DFT results

r2SCAN+rVV10 run on (La, Al) co-substituted perovskite SrTiO3 (1 La on Sr sites and 1 Al on Ti sites per 8 formula units), single SQS, relaxed to zero stress (remark: not checked against measurements) finished: ΔE_f w.r.t. 0.875 SrTiO3 + 0.125 LaAlO3 (both perovskite) = 25.2 meV per formula unit